How well do first-principles methods describe half-Heusler LiMgSb?

Lattice constant a. In the lab it is 6.61 Å, 6.623 Å (antifluorite type), 6.62 Å (MgAgAs type) and 6.6 Å (MgAgAs type). Calculations give 6.607 Å with DFT (PBEsol).